Calculated properties

| Formula | Symmetry | Functional | Remark | Energy relative to the wurtzite structure [meV/atom] |
|---|---|---|---|---|
| AlN | #187 | SevenNet-0+D3(BJ) (machine-learned potential) | - | 635.6 |
| GaN | #194 | DFT-LDA | doubtful: it includes the strain energy of another functional's geometry | 596.4 |
| ZnO | #136 | rigid-ion Morse (force field) | - | 23.69 |